bare amorphous InGaZnO4, one impact of a neutral 15 eV Ar atom, incident along the normal, on a line that passes 0.86 Å from O 2.0 Å below the top and 1.02 Å from Zn 2.0 Å below the top, slab at 0 K; r2SCAN molecular dynamics (remark: not checked against measurements; one trajectory, not a mean; a learned potential made the glass); outgoing angle of the reflected argon atom with respect to the surface normal 13 degrees; total scattering angle of reflected Ar with respect to the incident beam direction 167 degrees
pristine MgO(100), one impact of a neutral 25 eV Ar atom, incident along the normal, aimed at a point 0.1 Å from the highest Mg atom, on a line that passes 0.10 Å from Mg at the top and 0.09 Å from O 2.1 Å below the top, slab at 0 K; r2SCAN molecular dynamics (remark: not checked against measurements; one trajectory, not a mean); outgoing angle of the reflected argon atom with respect to the surface normal 8 degrees; total scattering angle of reflected Ar with respect to the incident beam direction 172 degrees